1. tetragonal Ca₂IrO₄ (No. 139): BEEF-vdW (remark: without LO-TO splitting) ω_max(Γ) 709 cm^-1
2. Ge2MgSSe2 (P-3m1): B1WC V/N 20 Å3/atom
3. GeInGaTe₄, 2D slab, lattice fixed to that of GeBiGaTe₄: HSE theoretical E_gap 0.0 eV
4. orthorhombic Al₃BAs₃Sb (No. 38): DD-RSH-CAM theoretical E_gap 1.3 eV
5. monoclinic W₂Ru₃Ni (No. 8): r²SCAN theoretical E_gap 0.0 eV
6. MgSn2As2 (R-3m): r2SCAN+D3(BJ) electronic DOS in a window of about ±0.2 eV centered on the Fermi energy 0.240 states/eV per atom
7. monoclinic Y₄AlSiNO₈ (No. 14): r²SCAN bulk modulus B 146 GPa
8. tetragonal TiGeO₄ (No. 82): GGA-PBEsol absorption edge at α = 10 μm⁻¹ 4.543 eV, imaginary part of the refractive index at 589 nm 0.000, index of refraction at 193 nm 1.767, imaginary part of the refractive index at 193 nm 1.240